Pt4AsP6N (#1) | PBEsol | B_0: 183 GPa
Ta2WReP4 (#187) | PBEsol | B_0: 238 GPa
ordered In0.5Al0.5GaO3 (#8) | PBEsol | B_0: 157 GPa
MoRh3Al2 (#123) | HSE06 | B_0: 248 GPa
Cd3Ag3Al2 (#189) | PET-OMAD-S (machine-learned potential) | B_0: 74 GPa
LuScN2 (#65) | PBEsol | B_0: 197 GPa
AgV2Ga4 (#139) | PET-OMAD-S (machine-learned potential) (remark: doubtful: the cell is unstable against strain in DFT) | B_0: 119 GPa
YScHf (I4mm) | PBEsol | B_0: 60 GPa
WRh2 (Immm) | PET-OMat-S (machine-learned potential) | B_0: 260 GPa
TiAgIn (P63/mmc) | HSE06 | B_0: 106 GPa
zinc tantalate (#5) | MACE-MPA-0 (machine-learned potential) | B_0: 93 GPa
zinc silicon nitride (#166) | PET-OMat-S+D3(BJ) (machine-learned potential) | B_0: 258 GPa
SrZn2Pd3 (P6/mmm) | SevenNet-l3i5 (machine-learned potential) | B_0: 95 GPa
SrHfSi2O7 (#63) | SevenNet-l3i5+D3(BJ) (machine-learned potential) | B_0: 98 GPa
La3YO4Br2I2 (#107) | rVV10 | B_0: 38 GPa
Ta4Pd (#139) | HSE06 | B_0: 208 GPa
ordered Ga0.8Al0.2Sb (#44) | PBEsol | B_0: 52 GPa
AlB2N2P (I-4m2) | r2SCAN | B_0: 221 GPa
TaHfMo2P4 (Amm2) | PET-OMat-S (machine-learned potential) | B_0: 184 GPa
ordered Mg0.5Cd0.5SiP2 (#82) | PET-OMAD-S (machine-learned potential) | B_0: 78 GPa
ordered Mg0.25Hg0.5Zn0.25Te0.75S0.25 (#8) | PBEsol | B_0: 46 GPa
CsIrSe2 (#194) | HSE06 | B_0: 62 GPa
Sc2AgSn (Fm-3m) | vdW-DF-cx | B_0: 88 GPa
Ca2N2S (#15) | PBEsol | B_0: 60 GPa